DFT results

| Crystal | Symmetry | System | Method | Remark | log10 of the vacancy concentration per host atom required to trap 50% of the Cl at 100 °C | log10 of the vacancy concentration per host atom required to trap 50% of the Cl at 400 °C | log10 of the vacancy concentration per host atom required to trap 50% of the Cl at 800 °C |
|---|---|---|---|---|---|---|---|
| cubic NbC | Fm$\bar{3}$m, No. 225 | Cl bound to the Nb vacancy | r2SCAN | not checked against measurements; the small cell strains the interstitial, raising its energy | -68.5 | -38.0 | -23.8 |